First-principles data

Calculations on SiSn [R3m] with PBEsol yield a mean electron mass of 0.12 electron masses.
With PBE, we obtain for ferroelectric sodium nitrite (uniaxially strained by +1.6% along [010], zero transverse strain) a mean electron mass of 3.48 electron masses.